r2SCAN+rVV10 predicts that the reaction O-H* + Zr(MeCp)2Me(OMe) → O-Zr(MeCp)2(OMe)* + CH4 (first ligand exchange) on (-111) surface of monoclinic ZrO<sub>2</sub>, hydroxylated with 4.5 bridging OH per nm² (calculated in a cell of 1.33 square nanometers) has a top of the slab's occupied states referenced to vacuum before the step of -6.53 eV, a vacuum-aligned lowest empty level of the slab before the surface reaction of -2.10 eV, an outward dipole change Δμ per cell (TS − initial surface) of 0.51 e Å and a TS partial charge on the reacting H atom (Hirshfeld partitioning) of 0.03 e.
RPBE ΔSCF on r2SCAN+rVV10 geometries gives a Cl atom (bonded to P; one of 3 alike) of intact adsorbed PCl3 on Ru(0001) with a quarter monolayer of atomic oxygen adsorbed at hcp hollows in a (2×2) arrangement (0.99 nm⁻² coverage) (remark: its lab check passed, but had no case like this; at best metastable, as a reacted form is lower) a Cl 2p3/2 core-level binding energy relative to E<sub>F</sub> (calibrated against one experimental peak) of 199.03 eV.
optB86b-vdW on r2SCAN geometries predicts that the point defect Mg<sub>V</sub> in vanadium nitride (P-6m2) (chemical-potential range limited by precipitation of the pure elements or by vacancies forming spontaneously, without other compounds as competing phases) (remark: not checked against measurements; a structure wasn't relaxed in its final electronic state) has a solution energy of Mg under V-rich conditions, relative to bulk Mg of 3.16 eV and a solution energy of Mg under N-rich conditions, relative to bulk Mg of 0.42 eV.
r2SCAN with semicore states predicts that an In atom (bonded to 4 O at 2.05 to 2.11 Å) in amorphous In-Zn oxide (In:Zn = 1:5) (defect-free, quenched sample 5) (remark: such values missed their lab check, which had only other elements; a learned potential made the glass) has a ¹¹⁵In quadrupolar coupling constant C_Q of -227 MHz.
r2SCAN molecular dynamics gives one impact of a neutral 25 eV Ar atom on Si(100)-(2×1), with one H on each dimer atom, after adding 5.1 HF per nm² (normal incidence, aim point 0.1 Å from the highest-lying Si, line–atom distances 1.17 Å (H, 1.0 Å above top) and 1.29 Å (H, 0.5 Å above top), 0 K slab) (remark: not checked against measurements; a longer run might end differently; one trajectory, not a mean) a number of unrestored bonds in the slab between the remaining atoms, after relaxing of 7 and a number of bonds formed anew between the slab's remaining atoms, relaxed structure of 6.
ωB97M-V/SMD//B3LYP-D4 predicts that Si-C bond breaking by acid hydrolysis (H<sub>3</sub>O⁺, aqueous) in the Si(OH)<sub>3</sub>-CH<sub>3</sub> cluster model of a low-dielectric-constant organosilicate (1 further explicit water, etchant at 1 mol/L, dissociative path) (remark: this method missed its lab check; no saddle was found, so a constrained structure stands in for it; with so few waters the separated reactants lie too high, so the etchant seems too reactive) has an electronic energy of transition state 3, in which Si-O forms and one H is transferred, measured from the separated reactants of 111.2 kJ/mol.
PBEsol ΔSCF on HSE06 geometries predicts that a Hf atom (bonded to 6 O at 1.98 to 2.30 Å; 3.4 Å from the defect's centre; at the interface) at an O vacancy with added 2 H (charge +4; 0.7 Å into the amorphous HfO2 from the interface) in a stack of amorphous HfO2 on amorphous In3GaZn2O8 (remark: atoms' shifts narrowly missed their lab check; one small model of the interface; includes a wider rearrangement of the stack; the passivant doesn't stay bonded at the defect; the frozen core made Hf's shifts 21% too large in test molecules) has a ΔE<sub>B</sub>(Hf 4f) relative to the same atom in the defect-free system of 0.57 eV, a Hf 4f initial-state shift referenced to the same atom without the defect of 0.54 eV and a screening part of the defect-induced Hf 4f core-level shift (same atom, with vs. without the defect) of 0.03 eV.
r2SCAN ΔSCF on r2SCAN+rVV10 geometries predicts that a C atom (in C3H8N; bonded to 2 H, C and N) of the adsorbed product of the step Hf(NEtMe)4 → Hf(NEtMe)3* + NEtMe* on bare α-quartz SiO2(0001), closed by siloxane bridges (coverage 0.70 per nm²) (remark: not checked against measurements; the product may have lower forms) has a XPS chemical shift of C 1s vs. C bonded to 2 H, N and C in Hf(NEtMe)4(g) of 0.79 eV, a ΔBE_initial(C 1s) vs. C bonded to 2 H, N and C in gaseous Hf(NEtMe)4 of 1.65 eV and a ΔBE_FS of C 1s relative to C bonded to 2 H, N and C in gaseous Hf(NEtMe)4 of -0.86 eV.
ωB97M-V//r2SCAN+rVV10 predicts that the reaction Ga(SCH3)3* → Ga vacancy + Ga(SCH3)3(g) at a top Ga atom (originally bonded to 5 F) on GaF<sub>3</sub>(01-12), fivefold site (simulation cell with a 2.01 nm² cross-section parallel to the surface) (remark: not checked against measurements; a state may be metastable) has an energy change on desorption of the etch product of 3.61 eV.
r2SCAN with semicore states gives an O atom (bonded to 1 In, 1 Ga and 2 Zn at 1.87 to 2.12 Å) in amorphous In-Ga-Zn oxide (In:Ga:Zn = 3:1:1) (defect-free, quenched sample 5) (remark: such values missed their lab check; a learned potential made the glass) a nuclear quadrupole coupling constant C_Q of ¹⁷O of -2.08 MHz.
r2SCAN meta-GGA gives the point defect Re<sub>Ga</sub> in gallium aluminum nitride (GaAl<sub>7</sub>N<sub>8</sub>) (Cm) (atomically ordered alloy) a nearest-neighbor Re-N distance (charge state +1) of 1.95 angstrom, a distance of the Re atom from the lattice site, charge +1 of 0.27 angstrom, a nearest-neighbor Re-N distance (charge state 0) of 2.02 angstrom, a distance of the Re atom from the lattice site, charge 0 of 0.42 angstrom, a nearest-neighbor Re-N distance (charge state -1) of 2.08 angstrom and a distance of the Re atom from the lattice site, charge -1 of 0.16 angstrom.
r2SCAN+rVV10 predicts that layered hexagonal (held flat) GaN with Ca on 8.33% of the cation sites and Ti on 8.33% of the cation sites (clamped to the wurtzite phase's (0001) plane at -2% biaxial strain, one quasi-random Ga40Ca4Ti4N48 cell) has a volume per cation of 22.93 Å^3, a c/a lattice parameter ratio of 1.656 and a mean in-plane stress (tensile positive) of -25.5 GPa.
HSE06-D3(BJ)//r2SCAN+rVV10 with a ωB97M-V cluster correction predicts that the etch step (*Ge)(*GeH)(*Si)Si(OH) + H2O(g) + H2O(g) → (*Ge)(*Si)Si(OH)2 + *GeH2 + H2O(g) (H2O breaking the Si-Ge dimer bond, with a second H2O as the proton's relay) on (2×1)-reconstructed Si<sub>0.5</sub>Ge<sub>0.5</sub>(100) surface with each dimer atom terminated by one hydrogen atom (Si site with initial bond lengths Si–O 1.66 Å, Si–Si 2.36 Å, Si–Ge 2.40 and 2.46 Å, cleavage of the 2.46 Å bond, 1.22 nm² surface cell) (remark: r2SCAN+rVV10 missed its lab check on barriers; one random arrangement of the alloy; the saddle may be that of another motion) has an activation energy from the adsorbed state of 1.00 eV, an E<sub>TS</sub> (relative to separated reactants) of 0.16 eV and a reverse barrier from the adsorbed products of 1.47 eV.
r2SCAN ΔSCF predicts that an O atom (of a hydroxyl; neighbours Ga at 1.88 Å (which has 4 O), Ga at 1.88 Å (4 O); H at 1.015 Å; 1.01 Å from the defect) at interstitial H (charge +1; as a hydroxyl; nearest metals Ga at 2.4 Å, Ga at 2.6 Å, Zn at 2.6 Å, Ga at 2.6 Å and Zn at 3.2 Å) in amorphous Ga-Zn oxide (Ga:Zn = 2:1) (remark: a learned potential made the glass; without the cell's charged background, about 0.2 eV higher per unit of positive charge) has an O 1s core-level binding energy shift relative to the O average in the defect-free film of 1.47 eV.
r2SCAN+rVV10 gives a loss peak (mostly the O-H stretch of OH bonded to Ga) in the infrared difference spectrum (after less before, reacting groups only, field normal to the surface, 20 cm-1 line width) of the step O-H* + TiCl4 → O-TiCl3* + HCl on amorphous InGaZnO<sub>4</sub> with 6.9 OH/nm² (cell covering 1.2 square nanometres) (remark: not checked against measurements; one small patch, and a learned potential made the glass; the product may have lower forms) a decrease in IR intensity per cell (single-line equivalent, matched by peak height) of 7.9 km/mol.
harmonic transition-state theory on RPBE//rev-vdW-DF2 predicts that the reaction Al(CH3CH(CH2)CH3)(dmap)* → Al(CH3CH(CH2)CH3)* + dmap* on Al/Cu-terminated η2-CuAl(001) (axes b < c < a) (dmap: 1-dimethylamino-2-propoxide) (remark: DFT didn't follow the whole path) has a log10 of the forward rate constant in s⁻¹ at 200 °C of -1.3, a log10 of the forward rate constant in s⁻¹ at 300 °C of 1.2, a log10 of the forward rate constant in s⁻¹ at 400 °C of 3.0 and a log10 k<sub>b</sub> (s⁻¹ per site, unit coverages) at 300 °C of 2.6.
r2SCAN ΔSCF on r2SCAN+rVV10 geometries gives a Cl atom (in BCl2; bonded to B, and to Ti of the surface; one of 2 alike) of the adsorbed product of the step BCl3 → BCl2* + Cl* on bare TiN(100) (coverage 0.86 per nm²) (remark: its lab check passed, but had no case like this; the product may have lower forms) a Cl 2p3/2 core-level binding energy relative to E<sub>F</sub> (calibrated against one experimental peak) of 199.73 eV.
rev-vdW-DF2 gives AlF<sub>3</sub>(ads) on Ni<sub>2</sub>Al<sub>3</sub>(10-11) with Al termination (remark: this method missed its lab check on binding energies) a harmonic ΔG<sub>ads</sub> at 200 °C, 10 Pa of -1.32 eV, a harmonic ΔG<sub>ads</sub> at 300 °C, 10 Pa of -1.06 eV and a harmonic ΔG<sub>ads</sub> at 400 °C, 10 Pa of -0.81 eV.
r2SCAN molecular dynamics gives a struck Al lattice atom in aluminum antimonide (F-43m) (primary knock-on atom with 4 bonds to Sb, initial velocity along [0.34 0.92 -1], 49° from head-on with a bonded neighbor, aimed 1.1 Å wide of the Al atom 4.2 Å ahead, 144-atom system at 0 K) (remark: not checked against measurements; from the kinematics of one head-on collision with a free atom) a lowest Xe ion impact energy that can deliver the threshold recoil for any residual damage of 12.8 eV and a minimum electron kinetic energy to reach the recoil threshold for any residual lattice damage of 82.4 keV.
r2SCAN+rVV10 gives SiH3(NMe2) adsorbed on zinc-blende ZnS(110), with one H2S for each top Zn, a third of them split into SH and H (undissociated, 0.82 molecules/nm²) (remark: the surface is metastable, as it has a lower form; at best metastable, as a reacted form is lower in r2SCAN+rVV10) a total Bader charge summed over the adsorbate atoms, net of nuclear charge of 0.12 e and a vacuum energy level shift on adsorption of -0.68 eV.
r2SCAN meta-GGA gives the Ca<sub>Ga</sub>–V<sub>Ga</sub> center in beta-gallium oxide (first Ga site 4-coordinate by O, mean 1.84 Å, second Ga site 6-coordinate by O, mean 2.00 Å, spin-only moments 1 μB (charge -1) and 0 μB (charge -2)) (remark: one charge is never the lowest (negative U); the carrier changes its orbital on the way; such barriers missed their lab check, and real ones can be far lower) a classical electron-capture energy barrier from the crossing of the configuration-coordinate curves, initial charge -1 of 0.00 eV and a non-radiative electron-capture barrier by Marcus theory, starting from charge state -1 of 0.01 eV.
optB88-vdW//rev-vdW-DF2 gives the reaction Ti(N(CH3)2)2Cl2* → Ti(N(CH3)2)Cl2* + N(CH3)2* on Si-terminated C54-TiSi2(111) precovered with 17.6 Ti per nm² (1.36 nm² cell) (remark: the same calculation in rev-vdW-DF2 missed its lab check on clean surfaces' barriers; the program warned about an electronic state) a transition-state energy referenced to the vapor-phase reactant of -4.43 eV and a change in apparent activation energy relative to the clean surface, both measured from the gas phase of -2.93 eV.
GGA-PBEsol predicts that wurtzite ZnS doped with 50% Mg on the cation sites (zero stress, one Zn<sub>24</sub>Mg<sub>24</sub>S<sub>48</sub> special quasirandom structure (SQS)) (remark: not checked against measurements) has a static dielectric constant perpendicular to c at fixed strain of 7.68, an ε<sub>33</sub>^S (static) of 8.22, a basal-plane high-frequency permittivity ε<sub>∞</sub>,11, 3 ∥ c of 4.98 and an ε<sub>zz</sub>^∞ (z ∥ c) of 5.09.
G0W0@ωB97X-D3(BJ)//ωB97X-D3(BJ) gives gaseous Al(OH) (name: hydroxoaluminium) (remark: not checked against measurements) a binding energy of occupied level 2, counted from the highest, with levels of like energy grouped of 12.2 eV, a binding energy of occupied level 3, counted from the highest, with levels of like energy grouped of 18.2 eV and a binding energy of occupied level 4, counted from the highest, with levels of like energy grouped of 30.5 eV.